Crystal, Symmetry, System, Theory, Result
ZrTa(PO4)3, R3c, -, DFT-r2SCAN, "electrons per atom (filled shells, Zr 4d) 1.7; band centre from the valence band top (filled shells, Zr 4d) -3.84 eV; electrons per atom (filled shells, Ta 5d) 2.3; band centre from the valence band top (filled shells, Ta 5d) -4.64 eV; electrons per atom (filled shells, P 3p) 1.0; band centre from the valence band top (filled shells, P 3p) -5.12 eV"
MgTi4SnC2, P-6m2, -, DFT-r2SCAN, resistivity times mean free path along worst axis 89.8 ×10⁻¹⁶ Ω m²
cesium rubidium tin bromide (Cs2RbSn2Br7), I4/mmm, -, r2SCAN+rVV10, hole mass (in the ab plane) 0.11 m_e
MnIr3, Pmm2, 193Ir Mössbauer spectrum, DFT-r2SCAN, mean isomer shift against Ir metal 0.31 mm/s
Sc4NiIr3, I4/mmm, -, DFT-r2SCAN, "sizes of spin moments (with spin-orbit coupling, Ni) 0.26 μB"
cerium cobalt germanide (Ce2CoGe), P21/m, -, DFT-r2SCAN, computed band gap 0.0 eV
Sc4CoNi2Rh, R-3m, -, DFT-r2SCAN, mean interband ε2 from 800 to 2500 nm 26
yttrium indium telluride (Y4In3Te8), C2/m, -, r2SCAN+rVV10, mean Bader charge (Y) 1.84 e; mean Bader charge (In) 0.58 e; mean Bader charge (Te) -1.13 e